DFT results

Task: estimate the r²SCAN+rVV10 result for the reaction Sc(NH2)3* → Sc vacancy + Sc(NH2)3(g) at a top Sc atom (originally bonded to 5 F) on five-coordinate site of ScF3(100) (1.62 nm² cell) (remark: not checked against measurements; a state may be metastable; includes a rearrangement of the surface; the vacancy's form may be peculiar to r2SCAN+rVV10).
Answer: desorption energy of the etch product 5.82 eV

Q: What does r²SCAN+rVV10 give for the reaction ZrH3* + F* → Zr vacancy + ZrH3F(g) at a top Zr atom (originally bonded to 6 F) on β-ZrF4(-111) surface (1.80 nm² cell) (remark: not checked against measurements)?
A: The desorption energy of the etch product is 3.32 eV.

Task: estimate the ωB97M-V//r²SCAN+rVV10 result for the reaction Al(NH2)2* + F* → Al vacancy + AlF(NH2)2(g) at a top Al atom (originally bonded to 6 F) on 6-fold site of α-AlF3(01-12) (1.92 nm² cell) (remark: not checked against measurements).
Answer: desorption energy of the etch product 6.37 eV

Q: What does r²SCAN+rVV10 give for the reaction Zr(N2H4)* + 4 F* → Zr vacancy + ZrF4(N2H4)(g) at a top Zr atom (originally bonded to 6 F) on β-ZrF4(100) (1.54 nm² cell) (remark: not checked against measurements; a state may be metastable)?
A: The desorption energy of the etch product is 4.32 eV.